Computed values

A neutral Rh interstitial in RuRhAl12 [Amm2] (28-atom cell) was studied in r2SCAN, where its D(E) averaged from about 0.4 eV below to about 0.4 eV above EF equals 0.306 states/eV per atom.

TiNb3C2N2 [I4/mmm] was studied in HISS, where its D(E) averaged from about 0.4 eV below to about 0.4 eV above EF equals 0.312 states/eV per atom.

The Al_Si defect (next to 4 Mo, 1 Si and 4 Ti) in Ti2Mo3Si4 (titanium molybdenum silicide) [P21/c] (1 of 16 replaced) was studied in LDA, where its D(E) averaged from about 0.4 eV below to about 0.4 eV above EF equals 0.711 states/eV per atom.

Within r2SCAN, a neutral Pd vacancy in Ba4PtPdBr2 [P2/m] (32-atom cell) is found to have a D(E) averaged from about 0.4 eV below to about 0.4 eV above EF of 0.559 states/eV per atom.